Computed values

compound & space group & system & theory & remark & result \\
\hline
RaCrO4 & I4_1/amd & - & r2SCAN+U & - & net spin moment 0.00 μB/atom \\
PrFe2B6 & Cmmm & - & DFT-PBE & 4f moments left out & net spin moment 0.00 μB/atom \\
K3AgSnS4 & P2_1 & - & DFT-r2SCAN & - & volume per atom 29.3 Å3/atom \\
KV2OF5 & Imma & - & r2SCAN+rVV10 & - & calculated density 3.16 g cm⁻³; energy relative to the most stable decomposition products 67 meV per atom; cohesive energy E_c 5.14 eV per atom; electronic DOS g(E_F) 0.19 per eV per atom \\
Ti5CuAs3 & P6_3/mcm & - & DFT-PBE & - & net spin moment 0.00 μB/atom \\
CaUF6 & Pmma & - & DFT-r2SCAN & - & formation enthalpy -4.10 eV per atom \\
RbCuBr3 & Pbcn & - & r2SCAN+rVV10 & - & calculated density 4.47 g cm⁻³; energy relative to the most stable decomposition products 13 meV per atom; cohesive energy E_c 2.94 eV per atom \\
TlSrBr3 & Pnma & - & DFT-r2SCAN & - & calculated density 5.16 g cm⁻³; energy relative to the most stable decomposition products 3 meV per atom; cohesive energy E_c 3.43 eV per atom \\
LiBaF3 & Pm-3m & - & r2SCAN0 & - & volume per atom 12.4 Å3/atom \\
SrW2P2 & I4/mmm & - & DFT-PBE & - & net spin moment 0.00 μB/atom \\
Mn3InB & Pm-3m & double counting: fixed, kelvin: 600 & PBEsol+DMFT at 600 K with a fixed double counting, paramagnetic & - & paramagnetic DMFT band gap 0.0 eV; largest long-lived local moment along one axis in paramagnetic DMFT 3.0 Bohr magnetons; maximum instantaneous local moment along a single axis (DMFT) 3.28 Bohr magnetons \\
BaUSb3 & I4/mmm & - & DFT-PBE & - & calculated density 7.05 g cm⁻³; energy relative to the most stable decomposition products 235 meV per atom; cohesive energy E_c 3.59 eV per atom; electronic DOS g(E_F) 1.63 per eV per atom \\